Calculated properties

## clean Cu(100), ordered monolayer of the carboxylic acid C12H24O2 (R-COOH → RCOO* + ½ H2, R = undecyl), 3.94 × 10¹⁴ molecules/cm², 1 per cell
optB88-vdW on rev-vdW-DF2 geometries results
remark: not checked against measurements; noisy by about 0.05 eV
surface work function prior to functionalisation: 4.84 eV

## clean Mo(110), ordered monolayer of the carboxylic acid C9H18O2 (R-COOH → RCOO* + ½ H2, R = octyl), 3.58 × 10¹⁴ molecules/cm², 1 per cell
r2SCAN+rVV10 on rev-vdW-DF2 geometries results
remark: not checked against measurements
surface work function prior to functionalisation: 4.76 eV